DFT results

monoclinic RbThF$_5$ [C2/c]
functional: DFT-r2SCAN
²²⁹Th quadrupolar coupling C$_Q$: 1695.7 MHz

orthorhombic Co$_2$TeSeBr$_2$ [Pmm2]
functional: r²SCAN+rVV10
ΔE$_f$: -0.31 eV atom⁻¹

triclinic AuTaO$_4$ [P$\bar{1}$]
functional: r²SCAN+U
r2SCAN+U BTE 4ph share of heat-carrying phonon scattering at T = 300 K: 4.0 %

rhombohedral BaTi$_4$Se$_8$ [R$\bar{3}$m]
functional: r²SCAN+rVV10
spin polarization of the current (negative for minority spin): 89 %
r.m.s. velocity on the Fermi surface: 2.28 10⁵ m/s
ħω_p (minimum over directions): 0.36 eV
electron mean free path–resistivity product λρ_0: 41.3 10⁻¹⁶ Ω m²
resistivity–mean free path product along the most favorable axis: 28.1 10⁻¹⁶ Ω m²
product of bulk resistivity and mean free path along the least favourable axis: 711.8 10⁻¹⁶ Ω m²